Calculations on the reaction Si-H* + HfCp(NMe2)3 → Si-NMe2* + HfH(C5H5)(NMe2)2 (HfCp(NMe2)3 = (cyclopentadienyl)tris(dimethylamido)hafnium) on Si(100)-(2×1), with one H on each dimer atom (1.18 nm² cell, gas at 10 Pa) with transition-state theory on optB88-vdW//r2SCAN+rVV10 (remark: r2SCAN+rVV10 missed its lab check on sticking probabilities; a lower path may exist; with estimated vibrations) yield a base-10 logarithm of the per-site net rate in s⁻¹ at 150 °C, assuming no competing reactions of -6.7, a base-10 logarithm of the per-site net rate in s⁻¹ at 250 °C, assuming no competing reactions of -5.9, a base-10 logarithm of the per-site net rate in s⁻¹ at 350 °C, assuming no competing reactions of -5.3 and a base-10 logarithm of the per-site net rate in s⁻¹ at 450 °C, assuming no competing reactions of -4.9.
Calculations on a Si atom (in SiH3; bonded to 3 H, and to O of the surface) of the adsorbed product of the step O-H* + Si2H6 → O-SiH3* + SiH4 on α-cristobalite SiO₂(101) with 4.9 Q³ silanols/nm² (0.61 nm⁻² coverage) with HSE06 ΔSCF on r2SCAN+rVV10 geometries (remark: not checked against measurements; the product may have lower forms) yield a BE(Si 2p3/2) − BE(Si 2p3/2, Si bonded to 3 H and Si in Si₂H₆ gas) of 0.82 eV.
Calculations on an In atom (with a share of the trapped electrons; neighbours O at 2.10, 2.12 and 2.19 Å; nearest metal Zn at 2.53 Å; 1.8 Å from the defect) at an O vacancy (charge 0; the missing O was bonded to 2 In and 1 Zn; nearest metals In at 1.8 Å, Zn at 2.1 Å, In at 2.5 Å, Ga at 3.1 Å and Ga at 3.6 Å) in InGaZnO₄ (amorphous, low density, 5.24 g/cm³) with r²SCAN (remark: not checked against measurements; a learned potential made the glass; with the core hole its sign may differ) yield an In 1s XPS binding energy shift (initial-state approximation) referenced to the mean of all In sites in the defect-free film of 0.49 eV and a change in the atom's initial-state In 1s binding energy on introducing the defect of 0.23 eV.
With r2SCAN+rVV10, we obtain for the short-circuited TaN(111)/wz-Ga₀.₆₇Sc₀.₃₃N(0001)/TaN(111) heterostructure with each electrode terminated by its Ta plane (single-domain film of 8 cation layers, zigzag-chain ordering of the minority cation, NaCl-type TaN coherently strained to the film) (remark: not checked against measurements; the electrode is strained by up to 6.5%; an interface reacted) an out-of-plane internal field E_int in the film (positive if parallel to the polarization) of -3.9 MV/cm.
Calculations on the gas-phase reaction SnEt4 + NH3 → SnEt3(NH2) + C2H6 with PBE0-D3(BJ) yield a transition-state imaginary wavenumber (magnitude) of 1077 1/cm, a RTS(N-H) for bond breaking of 1.170 Å, a RTS(Sn-C) for bond breaking of 2.715 Å, a transition-state C-H bond length (bond being formed) of 1.577 Å and a transition-state Sn-N bond length (bond being formed) of 2.222 Å.
With GGA-PBEsol, we obtain for atomic O_ads on the (111) face of rhodium (Rh) [Fm3̄m] (unreconstructed, with the B step (close-packed, with a triangular microfacet), on the vicinal (332) surface with terraces 12.3 Å wide, one O per 8.0 Å of step, with O at the step, bonded to 1 Rh of the terrace, 1 Rh of the step's edge and 2 Rh of the step's foot) a vertical position with respect to the bulk-terminated step edge (positive upward) of -0.79 Å, an in-plane offset Δx from the unrelaxed step edge in the step-down direction of 1.70 Å and a minimum O-Rh distance of 2.02 Å.
Calculations on an ordered monolayer of the alcohol C18H38O (R-OH → RO* + H*, R = octadecyl, H* on a surface anion) on α-Al₂O₃ (surface orientation (0001), no adsorbates) (molecular coverage 5.11 nm⁻², 1 per periodic cell) with r2SCAN+rVV10 on rev-vdW-DF2 geometries (remark: not checked against measurements) yield a grafting energy per molecule from the vapour onto the ungrafted surface (favourable when negative) of -3.07 eV.
With harmonic transition-state theory on rev-vdW-DF2, we obtain for the reaction Al(CH3O)* → Al* + CH3O* on Al-terminated Al3Ta(110) (remark: this method missed its lab check on barriers; no saddle, as the path falls straight to the products) a log10 of the rate constant of the forward reaction in s⁻¹ at 200 °C of 10.2, a log10 of the rate constant of the forward reaction in s⁻¹ at 300 °C of 10.7, a log10 of the rate constant of the forward reaction in s⁻¹ at 400 °C of 11.0 and a common logarithm of the rate constant of the back reaction in s⁻¹ per site, at 300 °C and unit coverages of 7.5.